Sr6SnGeO2 in Imm2
functional: optB88-vdW
calculated band-gap energy: 0.00 eV

ordered GeS0.5Se0.5 in R-3m
functional: PBEsol
remark: doubtful: it includes the strain energy of another functional's geometry
formation energy: -0.24 eV atom⁻¹